Computed values

Ti6N7 (space group R-3) by r²SCAN => volume per atom 9.9 Å³ per atom
MgNbO3 (space group P-1), interstitial H by the study of a defect (r²SCAN, against HSE06's band edges) => mid-gap defect formation energy in the most favourable chemical-potential limit 2.03 eV
Mg4Ru7Ge6 (space group Im-3m) by r²SCAN => maximum on-site magnetic moment 0.81 Bohr magnetons, μ0M 0.23 T, Fermi-level spin polarization magnitude 27 %, magnetic energy difference ΔE = E_other − EFM (lowest-energy other order) 10 meV per magnetic atom
Mn9Ag2Al5 (space group P4mm) by r²SCAN => bulk elastic modulus 85 GPa
Rb2K2PdTe2Cl2 (space group Cmmm) by r²SCAN+rVV10 => volume per atom 31.1 Å³ per atom
MoCr3C2N2 (space group Fmm2) by r²SCAN (remark: the magnetic order is undecided) => maximum on-site magnetic moment 0.91 Bohr magnetons, μ0M 0.00 T, Fermi-level spin polarization magnitude 0.00 %
LaZrO3 (space group Pnma) by r²SCAN => modulus of rigidity (G) 58 GPa, modulus of elasticity in tension 157 GPa
CaHg2Cd2O4(OH)F (space group C2/m) by r²SCAN+rVV10 => ΔHf -1.53 eV per atom